Calculations on Cu1 Mg2 Sc2 [I4/mmm] with M11-L yield a D(E) averaged from about 0.2 eV below to about 0.2 eV above EF of 0.653 states/eV per atom.
Calculations on Cl6 Cs1 P1 [F4̄3m] with DFT (r2SCAN) yield an isotropic shear modulus μ (Hill approximation) of 2.21 GPa, an aggregate Young's modulus Y (VRH) of 5.93 GPa, a C11 of 7.79 GPa, a C12 of 5.36 GPa and a C44 of 3.29 GPa.
With PET-OMAD-S (machine-learned potential), we obtain for Na2MgZrSeS3 [C2/m] (C2/m order with 50% unlike pairs) a bulk elastic modulus of 49 GPa.
Calculations on In3 Os1 [P4₂/mnm] with BEEF-vdW yield a calculated minimum direct band gap of 0.668 eV.